Simulation summary

* trigonal Cd₅ZnS₄Se₂ (space group P3m1): DFT-r2SCAN (remark: without LO-TO splitting) ω_max(Γ) 320 1/cm
* orthorhombic Mo₂Ru₂CoIrSi₆ (space group Fmm2), +3.6% shear strain between [010] and [001]: r2SCAN+SOC N(E) within ~0.4 eV of EF 0.401 states/eV per atom, strain-induced change in total energy 2.177 meV atom⁻¹, stress in shear 1.474 GPa
* hexagonal TaNiCo (space group P6₃/mmc): DFT-r2SCAN V/N 12.7 Å³/atom
* SrGe2Se3 (space group P-3m1): DFT-r2SCAN (remark: doubtful) mean electronic dielectric constant ε∞ 13.28, directionally averaged long-wavelength refractive index 3.644
* hexagonal hydrogen (space group P6₃/mmc): DFT (LDA) V/N 6.9 Å³/atom
* rhombohedral BeCd₃S₂Se₂ (space group R3m), -0.5% biaxial strain in the (10-10) plane: DFT-PBEsol min. optical phonon freq. at Γ (imag. as negative) 27.77 1/cm
* CoSiSO2 (space group Pmc21), at 4 GPa: rVV10 maximum local spin moment 0.928 μB
* hexagonal Mn3Ge (space group P63/mmc), +0.8% biaxial strain in the (0001) plane: DFT-r2SCAN cell parameter a 5.497 Å, lattice parameter c 4.373 Å, density ρ 6.891 g cm⁻³, avg. NN distance rNN 2.690 Å, shortest Mn–neighbor distance in the first coordination shell 2.690 Å, longest Mn bond length in the first coordination shell 2.783 Å [expt.: unstrained Mn3Ge (hexagonal DO19, P63/mmc): a = 5.36, c = 4.32 Å]
* tetragonal Mg₂SiGeP₄ (space group I4̄): AM05 direction-averaged hole mass mh (harmonic mean) 0.336 m₀
* monoclinic LiH₃SO (space group C2/m): rVV10 ΔHf -0.88 eV per atom
* tetragonal Sc₃Ru₂Si (space group P4/mmm): DFT-PBEsol basal-plane ρλ 10.59 10⁻¹⁶ Ω m², ρλ product along [001] 28.08 10⁻¹⁶ Ω m², νH 0.293, vL (polycrystal) 6.037 km s⁻¹, transverse sound velocity vt of the polycrystalline aggregate 3.268 km s⁻¹, Debye temperature from elastic constants 428.8 K
* tetragonal Pd₂AuCu (space group P4/mmm): PET-OMat-S (machine-learned potential) ΔHf -0.10 eV per atom
* Cs2Na3LiAsP (space group Pm): WC direction-averaged hole mass mh (harmonic mean) 0.982 m₀, Cs₂Na₃LiAs₂–Cs₂Na₃LiP₂ mixing energy (Pm endmembers as reference) 2.081 meV atom⁻¹
* rhombohedral Ti₂Nb₂Ru (space group R3̄m): r2SCAN+rVV10 N(E) within ~0.2 eV of EF 1.098 states/eV per atom
* GaSb3Se3Te3 (space group Pm): DFT-HSE06 (remark: doubtful: the gap is so narrow that the bands may be crossed or inverted) calculated Eg^dir 0.688 eV
* orthorhombic Sr₂Y₂CuAgSe₆ (space group Amm2): DFT-HSE06 (remark: without LO-TO splitting) ω_max(Γ) 201 1/cm
* tetragonal Sc₃Ni₂Zn (space group P4/mmm): DFT-r2SCAN V/N 16.5 Å³/atom
* trigonal Al₆PAs₂Sb₃ (space group P3m1), +0.75% biaxial strain in the (0001) plane: DFT-PBEsol min. optical phonon freq. at Γ (imag. as negative) 33.97 1/cm, κl,avg (300 K) 18.72 W/m-K, κL perpendicular to c at room temperature 22.59 W/m-K, orientation-averaged phonon thermal conductivity at room temperature for isotopically pure material 18.89 W/m-K
* W2MoAl (space group Ama2): HSE12+SOC V/N 15.1 Å³/atom
* tetragonal ordered Hf₀.₅Zr₁.₅Pd (space group P4mm), at 8 GPa: DFT-r2SCAN volume change -5.321 %
* tetragonal Ir₃Zn (space group P4/mmm): SCAN N(E) within ~0.2 eV of EF 0.574 states/eV per atom, Fermi-surface average of vF 5.752 10⁵ m/s
* tetragonal In₂NAs (space group P4̄m2): DFT-PBEsol calculated Eg 0.00 eV
* Ti2Ge3C5 (space group R3m): DD-RSH-CAM calculated Eg 1.49 eV
* orthorhombic B₃P₂Sb (space group Imm2): r2SCANh calculated Eg^dir 1.492 eV